Computed values

Hf0.5Zr0.5O2 in space group Pca2₁ (No. 29), stress-free, one Hf16Zr16O64 SQS, monodomain, 1 = long axis, 3 = polarization direction with fluorite as the nonpolar reference | DFT (LDA) (remark: not checked against measurements) | stiffness matrix element C11: 419 GPa | stiffness matrix element C22: 407 GPa | stiffness matrix element C33: 388 GPa | stiffness matrix element C23: 137 GPa | stiffness matrix element C13: 133 GPa | stiffness matrix element C12: 171 GPa
wurtzite GaN containing 8.33 at.% boron relative to total cations, (0001) film, -2% biaxial strain, one Ga44B4N48 SQS, single-domain | DFT (LDA) (remark: not checked against measurements) | stiffness matrix element C11: 426 GPa | stiffness matrix element C12: 176 GPa | stiffness matrix element C13: 115 GPa | stiffness matrix element C33: 466 GPa | stiffness matrix element C44: 100 GPa
wurtzite Al0.75Sc0.25N with silicon substituted on 6.25% of cation sites and a compensating cation-vacancy concentration of 2.08% of cation sites, (0001) film, +3% biaxial strain, one Al32Sc12Si3N48 SQS, single-domain | r2SCAN+rVV10 (remark: not checked against measurements) | stiffness matrix element C11: 290 GPa | stiffness matrix element C12: 117 GPa | stiffness matrix element C13: 114 GPa | stiffness matrix element C33: 159 GPa | stiffness matrix element C44: 118 GPa
Pca2₁ HfO2 with 6.25% Gd on cation sites, compensated by vacancies on 1.56% of O sites, (001)-oriented film, ε = 0% (biaxial), one Hf30Gd2O63 special quasirandom structure, monodomain, x1 along the long cell axis, x3 along P referenced to fluorite | DFT-PBEsol (remark: not checked against measurements) | stiffness matrix element C11: 367 GPa | stiffness matrix element C22: 376 GPa | stiffness matrix element C33: 372 GPa | stiffness matrix element C23: 126 GPa | stiffness matrix element C13: 116 GPa | stiffness matrix element C12: 147 GPa